| Formula | Symmetry | System | Theory | Remark | Result |
|---|---|---|---|---|---|
| orthorhombic ZnNi3La3 (021) | Cmcm | spin-restricted | r2SCAN meta-GGA | - | WF 2.5 eV |
| CaSn2O3 | Pnma | - | HSE06 hybrid DFT | - | calculated minimum direct energy gap 2.18 eV |
| Pt2Ag | P-3m1 | - | r2SCAN meta-GGA | - | average volume per atom 16 Å^3/atom |
| monoclinic VTe2 | C2/m | - | r2SCAN+rVV10 | the magnetic order is undecided | maximum local magnetic moment 1.78 Bohr magnetons; saturation magnetic polarisation J_s 0.22 T; magnitude of the spin polarization at the Fermi level 48 %; energy gain of the FM state over the most stable alternative spin configuration 3 meV per magnetic atom |